r2SCAN meta-GGA gives Mg substituting for Ni at the Σ3 (111)[1-10] symmetric tilt grain boundary in CsCl-type NiAl (1.76 solute atoms per nm²) a d_min(Mg-Al) of 2.61 Å, a d_min(Mg-Ni) of 2.71 Å, a Bader charge on the magnesium solute of 1.57 e and a normal expansion relative to the clean grain boundary of 0.07 Å.